Simulation summary

an isolated pair of neutral Ni and Hf atoms, lowest electronic state found
functional: scalar-relativistic r²SCAN
highest occupied molecular orbital energy at a separation of 0.3 Å: -4.53 eV
highest occupied molecular orbital energy at a separation of 0.35 Å: -6.15 eV
highest occupied molecular orbital energy at a separation of 0.4 Å: -6.39 eV
highest occupied molecular orbital energy at a separation of 0.45 Å: -5.73 eV
highest occupied molecular orbital energy at a separation of 0.5 Å: -4.96 eV
highest occupied molecular orbital energy at a separation of 0.6 Å: -4.12 eV

tricarbonyl(2,3-dimethylbutadiene)ruthenium adsorbed on bare monoclinic WO3(001), molecular adsorbate, areal density 0.92 nm⁻²
functional: ωB97M-V//r²SCAN+rVV10
remark: not checked against measurements
binding energy to the surface (negative if bound): -1.03 eV